With rev-vdW-DF2, we obtain for the ligand dissociation step (cyclo[CCHCHCHCHCH])Ru(CHD)(ad) → cyclo[CCHCHCHCHCH](ad) + Ru(CHD)(ad) on the (10-15) facet of Ru (chd: 1,3-cyclohexadiene) (remark: this method missed its lab check) an activation barrier from the adsorbed reactant of 1.41 eV.
Calculations on the dissociation of adsorbed NH3 into adsorbed NH2 and H on Cl-precovered Mo(110) (5.3 Cl atoms per nm²) (simulation cell of 1.12 nm² in the surface plane) with r2SCAN+rVV10//rev-vdW-DF2 (remark: the same calculation in rev-vdW-DF2 missed its lab check on clean surfaces' barriers; the layer rearranges into a higher form than its reference, and a lower one may exist) yield an activation barrier from the adsorbed reactant of 1.03 eV, a reverse activation barrier from the separately adsorbed products of 1.65 eV and an energy of the transition state less that on the clean surface, both relative to the gas of 0.42 eV.
With optB88-vdW//rev-vdW-DF2, we obtain for the reaction Rh(acac)(CO)2* → Rh(CH3C(O)CHC(CH2)O)(CO)2* + H* on Rh(111) precovered with 5.7 NH per nm² (1.57 nm² cell, acac: acetylacetonate) (remark: the same calculation in rev-vdW-DF2 missed its lab check on clean surfaces' barriers; the barrier may be too high, as the path starts above the reactants' lowest state) an activation barrier from the adsorbed reactant of 0.92 eV, an energy of the transition state relative to the gas-phase reactant of -1.61 eV and an energy of the transition state less that on the clean surface, both relative to the gas of 1.23 eV.